DFT results

We ran AM05 on Y2AlSnSi2 [P-1] and found that its volume per atom is 20.5 Å³/atom.
When ordered TlAl0.5In0.5Se2 [I-42m] is calculated with PET-OMat-S (machine-learned potential), the volume per atom is 28.7 Å³/atom.
When ilmenite-type ZnTiO3 [R-3] is calculated with r²SCAN, the theoretical maximum gap around the Fermi energy is 3.491 eV and the theoretical HOMO-LUMO energy gap ΔEHL is 3.491 eV. In experiments on it, the band gap is 3.06 eV.
When ordered LiI0.25Cl0.75 [Pm-3m] is calculated with PBE (remark: doubtful: the cell and its end members may not have kept one structure), the E_mix (ref. LiCl and LiI, both Fm-3m) is 65.85 meV per atom.
When InGa7Sb8 [Cm] (close pair) is calculated with vdW-DF (remark: doubtful: it includes the strain energy of another functional's geometry), the pair association energy (negative favors association) is -0.029 eV.
We ran PBE on In-site Cd in zinc-blende InSb (1 in every 16 substituted) (remark: doubtful) and found that its energy of substitution is 0.35 eV.
When a (100)-oriented surface of BSbO4 [I-4] (12.0 Å slab) is calculated with HSE06@PBE, the CBM depth below vacuum is 3.54 eV.
When ordered Sn0.25Si0.25Ge0.5 [R3m] is calculated with PBE, the unit-cell edge length a is 4.175 Å, the c-axis lattice parameter is 20.54 Å, the calculated density is 4.693 g/cm^3, the mean NN distance is 2.493 Å and the shortest distance between non-H atoms is 2.421 Å.
We ran PBE on Ti-site Bi (site 2 of 2) in TaNbTiN3 [P-6m2] (x_Bi = 25%) and found that its mean dopant-site bond length (CN = 6) is 2.821 Å and its relative change in volume per atom is 7.847 %.
When a (11-20)-oriented surface of Li4Ag2PbBi [R3m] (9.4 Å slab) is calculated with r2SCAN+SOC (remark: doubtful), the mean density of states in a window of roughly ±0.2 eV centred on EF is 0.215 states/eV per atom.
We ran PBEsol on a (010)-oriented surface of Ge2Sb2Te5 [Cm] (12.0 Å slab) and found that its ionisation energy is 4.49 eV.
When a (001)-oriented surface of Ti3Nb2N5 [Immm] (22.8 Å slab) is calculated with PBEsol, the mean NN distance is 2.094 Å, the film thickness measured between the outermost atomic centers is 21.22 Å and the shortest interatomic distance is 2.045 Å.
When a (100)-oriented surface of PbCaH4 [Pmn21] (7.2 Å slab) is calculated with PBEsol, the CBM depth below vacuum is 3.24 eV.
We ran MS2 on a two-dimensional (2D) nanosheet of InSbSe3 [R3m] (2-layer stack) (remark: doubtful: it includes the strain energy of another functional's geometry) and found that its cleavage energy Ecl is 0.02 J/m2.
When a (001)-oriented surface of rutile ZnF2 [P42/mnm] (6.3 Å slab) is calculated with HSE06@PBE, the theoretical Eg^dir is 6.419 eV. Measurements on bulk ZnF2 (P42/mnm) find a band gap of 7.0 eV.
We ran PBE on a neutral As vacancy defect (site 4 of 6) in ordered Ga0.5Al0.5As [P3m1] (supercell size: 48 atoms, reference: pure elements) (remark: doubtful: it includes the strain energy of another functional's geometry) and found that its ΔEf is 3.41 eV.
When a (010)-oriented surface of TiSi [Cmmm] (6.2 Å slab) is calculated with PBE, the E_vac − EF is 3.56 eV.
When a (010)-oriented surface of PdNiGeSi [Pmn21] (5.7 Å slab) is calculated with PBE, the E_vac − EF is 4.69 eV.
We ran PBEsol on ordered Sn0.5Ge0.5O2 [Cmmm] and found that its unit-cell edge length a is 6.451 Å, its unit cell dimension b is 6.560 Å, its c-axis lattice parameter is 3.056 Å, its calculated density is 6.557 g/cm^3, its mean NN distance is 1.929 Å and its average distance between Sn and its 6 nearest neighbours is 2.048 Å.
We ran PBE+D3 on As substituting for P in zinc-blende AlP [F-43m] (1 in 16) and found that its energy of substitution is 0.37 eV.
We ran r2SCAN+rVV10 on Ta2BP [R-3m] and found that its ΔEf is -0.72 eV per atom.
We ran r²SCAN on N-site O in La2NP [R-3m] (+1% (0001) biaxial strain ({111} of the parent cubic lattice), 1 out of 7 replaced) and found that its energy of substitution is -3.65 eV.
When a (010)-oriented surface of CuTe2Br [P21/c] (4.8 Å slab) is calculated with BLYP+D3(BJ), the CBM depth below vacuum is 5.05 eV.
When CoNiB [Ima2] is calculated with PBEsol (remark: doubtful), the electron spin polarization in an energy window around EF is -27.56 %.
We ran revPBE on a neutral Pd vacancy defect (next to 10 Ni and 2 Pd) in PdNi [C2/m] (24-atom supercell, Ni-rich conditions) (remark: doubtful: it includes the strain energy of another functional's geometry) and found that its ΔEf is 1.31 eV.
When the (001) surface of WIrO4 [P21/c] (5.2 Å film) is calculated with LDA, the E_vac − EF is 6.09 eV.
We ran r²SCAN on GeSiCSn [P63mc] and found that its unit-cell edge length a is 3.718 Å and its c-axis lattice parameter is 12.35 Å.
We ran PBEsol on a sheet of Ge4SSe3 and found that its unit-cell edge length a is 3.898 Å, its unit cell dimension b is 8.056 Å and its thickness excluding van der Waals radii is 2.676 Å.
When neutral interstitial Al in α-AlF3 (32 atoms per supercell) is calculated with PBEsol, the net magnetic moment of the simulation cell (spin only) is 1 μ_B and the maximum local spin moment is 0.136 μ_B.
When ordered Al0.5InGa0.5O3 [R3] is calculated with SevenNet-l3i5 (machine-learned potential), the elastic-constant Debye temperature TD is 521.9 K.
We ran HSEsol on a two-dimensional (2D) nanosheet of Ti2WSSe5 (remark: doubtful: it includes the strain energy of another functional's geometry) and found that its mixing energy relative to isostructural Ti3SSe5 and W3SSe5 sheets is 47.82 meV per atom.
We ran PBE on Ga4ScAlN6 [Cm] and found that its Hill shear modulus is 84.28 GPa, its VRH-averaged elastic modulus E is 216.3 GPa, its highest Γ-point phonon frequency of the simulation cell is 706.8 cm-1, its E_mix (ref. Ga2AlN3 and Ga2ScN3, both Cm) is 8.104 meV per atom, its isotropic Poisson ratio (VRH) is 0.284 and its longitudinal sound velocity vl (polycrystalline) is 7.466 km/s.